HfTiO4 [C2/m], +1.5% uniaxial strain parallel to [010]; DFT (PBEsol); lattice constant a 10.73 angstrom; length of lattice vector b 3.977 angstrom; c-axis lattice parameter 7.682 angstrom; mass per unit volume 6.290 g/cm³; mean distance to the closest neighbouring atom 1.943 angstrom; shortest center-to-vertex distance in the Ti coordination polyhedron 1.870 angstrom; vs lab value: unstrained HfTiO4 (Pbcn): density = 7.21 g/cm³
24R-SiC [R3m]; DFT (PBEsol); lattice constant a 3.079 angstrom; c-axis lattice parameter 60.40 angstrom; mass per unit volume 3.223 g/cm³; mean distance to the closest neighbouring atom 1.885 angstrom; minimum Si–neighbor distance d_min 1.884 angstrom; vs lab value: a = 3.073, c = 52.78 Å (21R, 300 K); SiC (hexagonal, P63mc): density = 3.17 g/cm³ (single crystal, specific gravity)
PbCdS2 [P3m1], at 3 GPa; r2SCAN meta-GGA; lattice constant a 4.091 angstrom; c-axis lattice parameter 7.759 angstrom; mass per unit volume 5.666 g/cm³; mean distance to the closest neighbouring atom 2.570 angstrom; shortest center-to-vertex distance in the S coordination polyhedron 2.495 angstrom; maximum distance from S to its first-shell neighbors 2.734 angstrom
BaPbTi2O6 [Fm-3m], external pressure of 4 GPa; DFT (PBEsol); lattice constant a 7.846 angstrom; mass per unit volume 7.375 g/cm³; mean distance to the closest neighbouring atom 2.124 angstrom; shortest center-to-vertex distance in the O coordination polyhedron 1.961 angstrom; maximum distance from O to its first-shell neighbors 1.961 angstrom; (V − V0)/V0 -2.033 %